Calculated properties

According to PW91, YSc2InN4 in Cmme has a hole mass (harmonic mean over directions) of 0.362 m_e.

According to r2SCAN meta-GGA, hexagonal KGaSiO4 in P63, no. 173 has a hole mass (harmonic mean over directions) of 2.561 m_e.

At the DFT (PBEsol) level, GeSi2N4 in Pm (+1% biaxial strain in the (100) plane, other dimensions held) shows a hole mass (harmonic mean over directions) of 1.137 m_e and a mean in-plane stress, positive in tension of 5.087 GPa.

At the r2SCAN+D3(BJ) level, a two-dimensional structure of WSeTe (under an in-plane biaxial strain of -1%) shows a hole mass (harmonic mean over directions) of 0.530 m_e, an energy relative to the unstrained cell of 2.838 meV/atom and a mean in-plane stress, positive in tension of -1.380 N/m.

At the TPSS level, hexagonal MoSeTe in P-6m2, no. 187 shows a hole mass (harmonic mean over directions) of 0.738 m_e.

According to PBE+D3(BJ), monoclinic K4AgAuBi2 in C2/m, no. 12 (under biaxial strain of +0.5% in the (100) plane) (remark: doubtful) has a hole mass (harmonic mean over directions) of 1.338 m_e.

At the DFT (PBEsol) level, cubic Sb2Si2O7 in Fd-3m, no. 227 (remark: doubtful) shows a hole mass (harmonic mean over directions) of 1.902 m_e.

According to DFT-LDA, Ga5AlN6 in P31m (+2% uniaxial strain along [11-20]) has a hole mass (harmonic mean over directions) of 0.479 m_e.

According to DFT (PBEsol), calcite-type manganese carbonate (remark: doubtful) has a hole mass (harmonic mean over directions) of 3.132 m_e.

According to DFT (PBEsol), double perovskite Rb2AgSbCl6 (under biaxial strain of +2.4% in the (111) plane) has a hole mass (harmonic mean over directions) of 0.361 m_e, an energy relative to the unstrained cell of 2.823 meV/atom and a mean in-plane stress, positive in tension of 0.748 GPa.

At the PBE+D3(BJ) level, quartz (silica) in P3121, no. 152 ((0001) plane strained biaxially by +1.5%, remaining dimensions unchanged) (remark: doubtful) shows a hole mass (harmonic mean over directions) of 3.026 m_e.

According to revPBE, tetragonal Pb2TiSnO6 in P4mm, no. 99 has a hole mass (harmonic mean over directions) of 0.674 m_e.